Simulation summary

Crystal & Space group & Case & Theory & Result \\
\hline
K$_2$Mg$_2$Si$_2$O$_7$ & P-31m & neutral missing Si atom (v$_{\mathrm{Si}}$), supercell size: 39 atoms, reference: pure elements & PET-OMat-S (machine-learned potential) & formation energy 13.67 eV \\
ordered Sn$_{0.6}$Ge$_{0.4}$ & Cm & - & DFT (PBEsol) & DOS near E$_F$ (about ±0.4 eV) 0.442 states/eV per atom \\
Sr$_2$Ca$_2$MgIn$_3$ & R3m & - & DFT (PBEsol) & V/N 30.1 A^3/atom \\
CsGaSe$_2$(001) & C2/c & slab thickness = 11.3 Å & DFT (r2SCAN) & ionization energy 5.32 eV \\
Pd$_2$Al(100) & Pnma & slab thickness = 8.1 Å & HISS+SOC & calculated energy band gap 0.00 eV \\
Zr$_8$In$_2$C$_3$N$_3$ & P-3m1 & - & DFT (r2SCAN) & lattice parameter a 3.323 Å; lattice constant c 25.51 Å \\
RuCuAl3 & I4mm & - & PBEsol+DMFT & calculated energy band gap 0.00 eV \\
ordered Ba$_{0.5}$Sr$_{0.5}$AgAuSnSe$_4$ & P2 & - & DFT (LDA) & electron effective mass 0.30 mₑ \\
Y$_2$BiO$_2$ & I4/mmm & substitutional In impurity at the Bi site (In$_{\mathrm{Bi}}$), 1/5 substitution & hybrid DFT (HSE06) & DOS near E$_F$ (about ±0.4 eV) 0.140 states/eV per atom \\
KGeO$_6$I & P312 & neutral missing O atom (v$_{\mathrm{O}}$), 27 atoms per supercell & TPSS & calculated largest E$_g$ near the Fermi energy 2.554 eV; calculated HOMO-LUMO gap 2.554 eV \\
MnBiNbO5 & P1 & Cd substituting for Bi, 1 in 4 & BEEF-vdW & total spin magnetic moment of the cell 0.997 μB; maximum spin magnetic moment on a single atom 4.465 μB \\
ordered Mg$_{0.25}$Cd$_{0.25}$Zn$_{0.5}$Se & Cm & - & r²SCAN0 & calculated energy band gap 2.94 eV \\